DFT results

reaction Ru(hfac)2(CO)2* → Ru(CF3C(O)CC(CF3)O)(hfac)(CO)2* + H* on Ru(0001) precovered with 15.7 Zn per nm², 1.59 nm² cell, hfac: hexafluoroacetylacetonate; harmonic transition-state theory on rev-vdW-DF2 (remark: this method missed its lab check on clean surfaces' barriers; the barrier may be too high, as the path starts above the reactants' lowest state; may be too fast, as any rise to the separated fragments isn't counted); log10 of the forward rate constant in s⁻¹ (200 °C) -12.3; log10 of the forward rate constant in s⁻¹ (300 °C) -8.0; log10 of the forward rate constant in s⁻¹ (400 °C) -4.9; log10 of the reaction probability per collision from the gas (300 °C) -23.0
surface reaction Al(CH$_{3}$)$_{3}$F_ads → Al(CH$_{3}$)$_{2}$F_ads + CH$_{3}$_ads at the Al/Ru-terminated (110) surface of RuAl; harmonic transition-state theory on r²SCAN+rVV10//rev-vdW-DF2 (remark: the same calculation in rev-vdW-DF2 missed its lab check on barriers; a bond is so stretched that an adsorbate may be little more than its pieces; the slab's lower magnetic state isn't used); log10 of the forward rate constant in s⁻¹ (200 °C) 11.8; log10 of the forward rate constant in s⁻¹ (300 °C) 12.1; log10 of the forward rate constant in s⁻¹ (400 °C) 12.3
reaction Zr(N(CH3)2)4* → Zr(CH3NCH2)(N(CH3)2)3* + H* on Al-terminated D023-ZrAl3(110); harmonic transition-state theory on RPBE//rev-vdW-DF2 (remark: the barrier may be too low, as DFT didn't follow the whole path); log10 of the forward rate constant in s⁻¹ (200 °C) 4.7; log10 of the forward rate constant in s⁻¹ (300 °C) 6.2; log10 of the forward rate constant in s⁻¹ (400 °C) 7.2; log10 of the backward rate constant in s⁻¹ (300 °C, per site at unit coverages) 3.4; log10 of the reaction probability per collision from the gas (300 °C) -16.8
the reaction Hf(CH3)* → Hf* + CH3* on Hf/N-terminated HfN(100); harmonic transition-state theory on RPBE//rev-vdW-DF2; log10 of the forward rate constant in s⁻¹ (200 °C) 1.1; log10 of the forward rate constant in s⁻¹ (300 °C) 3.2; log10 of the forward rate constant in s⁻¹ (400 °C) 4.6; log10 of the backward rate constant in s⁻¹ (300 °C, per site at unit coverages) 6.4
the reaction SiH4* → SiH3* + H* on Si-terminated CoSi2(111) precovered with 3.4 acac per nm², 1.49 nm² cell, acac: acetylacetonate; harmonic transition-state theory on rev-vdW-DF2 (remark: this method missed its lab check on clean surfaces' barriers; the surface itself rearranges; the layer rearranges into a lower form than its reference; the layer has a lower arrangement that the search missed; counts from the reactant's rearranged layer; the top may be too high, as its layer is in a higher form than the reactant's); log10 of the forward rate constant in s⁻¹ (200 °C) -5.0; log10 of the forward rate constant in s⁻¹ (300 °C) -2.4; log10 of the forward rate constant in s⁻¹ (400 °C) -0.6
the reaction SiH2OH* → SiHOH* + H* on Mo/Si-terminated tetragonal MoSi2(110); harmonic transition-state theory on optB88-vdW//rev-vdW-DF2 (remark: the same calculation in rev-vdW-DF2 missed its lab check on barriers); log10 of the forward rate constant in s⁻¹ (200 °C) 5.7; log10 of the forward rate constant in s⁻¹ (300 °C) 7.1; log10 of the forward rate constant in s⁻¹ (400 °C) 8.0; log10 of the backward rate constant in s⁻¹ (300 °C, per site at unit coverages) 5.5
reaction Ir(C2H4)2(acac)* → Ir(C2H4)(acac)* + C2H4* on Ir(111) precovered with 7.4 O per nm², 1.61 nm² cell, acac: acetylacetonate; harmonic transition-state theory on rev-vdW-DF2 (remark: this method missed its lab check on clean surfaces' barriers; may be too fast, as any rise to the separated fragments isn't counted); log10 of the forward rate constant in s⁻¹ (200 °C) 4.6; log10 of the forward rate constant in s⁻¹ (300 °C) 6.5; log10 of the forward rate constant in s⁻¹ (400 °C) 7.9
reaction Rh(C2H4)2(acac)* → Rh(CH3C(O)CHC(CH2)O)(C2H4)2* + H* on Rh(100), acac: acetylacetonate; harmonic transition-state theory on rev-vdW-DF2 (remark: this method missed its lab check on barriers); log10 of the forward rate constant in s⁻¹ (200 °C) 8.1; log10 of the forward rate constant in s⁻¹ (300 °C) 8.9; log10 of the forward rate constant in s⁻¹ (400 °C) 9.5; log10 of the backward rate constant in s⁻¹ (300 °C, per site at unit coverages) 2.0; log10 of the reaction probability per collision from the gas (300 °C) 0.0
AlClI$_{2}$* → AlClI* + I* on θ-CuAl$_{2}$(101) (Al/Cu-terminated); harmonic transition-state theory on r²SCAN+rVV10//rev-vdW-DF2 (remark: the same calculation in rev-vdW-DF2 missed its lab check on barriers); log10 of the forward rate constant in s⁻¹ (200 °C) 12.3; log10 of the forward rate constant in s⁻¹ (300 °C) 12.4; log10 of the forward rate constant in s⁻¹ (400 °C) 12.4; log10 of the backward rate constant in s⁻¹ (300 °C, per site at unit coverages) 11.0; log10 of the reaction probability per collision from the gas (300 °C) 0.0
the reaction Co(CH3CH(CH2)NC(CH3)NCH(CH3)CH3)(iPr-amd)* → Co(iPr-amd)* + CH3CH(CH2)NC(CH3)NCH(CH3)CH3* on Co(0001), iPr-amd: N,N'-diisopropylacetamidinate; harmonic transition-state theory on r²SCAN+rVV10//rev-vdW-DF2 (remark: the same calculation in rev-vdW-DF2 missed its lab check on barriers; its magnetic state may differ from rev-vdW-DF2's; the barrier may be far too high, as the path may not begin at the reactant's lowest pose); log10 of the forward rate constant in s⁻¹ (200 °C) 8.7; log10 of the forward rate constant in s⁻¹ (300 °C) 9.7; log10 of the forward rate constant in s⁻¹ (400 °C) 10.4
AlH(CH$_{3}$)$_{2}$(ads) → AlH(CH$_{3}$)(ads) + CH$_{3}$(ads) on Al$_{3}$Ta(110) (Al termination, Ta precoverage 17.9 nm⁻²), supercell area of 1.4 nm²; harmonic transition-state theory on optB88-vdW//rev-vdW-DF2 (remark: the same calculation in rev-vdW-DF2 missed its lab check on clean surfaces' barriers; it may split as it lands; the barrier may be too high, as the path starts above the reactants' lowest state; further bonds break past the saddle); log10 of the forward rate constant in s⁻¹ (200 °C) 10.0; log10 of the forward rate constant in s⁻¹ (300 °C) 10.6; log10 of the forward rate constant in s⁻¹ (400 °C) 11.0
elementary step Ta((CH$_{3}$)$_{3}$CNH$_{2}$)(NH)* → Ta(NH)* + (CH$_{3}$)$_{3}$CNH$_{2}$* over ε-TaN(10-11) with N termination; harmonic transition-state theory on RPBE//rev-vdW-DF2; log10 of the forward rate constant in s⁻¹ (200 °C) 3.6; log10 of the forward rate constant in s⁻¹ (300 °C) 5.4; log10 of the forward rate constant in s⁻¹ (400 °C) 6.6; log10 of the backward rate constant in s⁻¹ (300 °C, per site at unit coverages) 4.2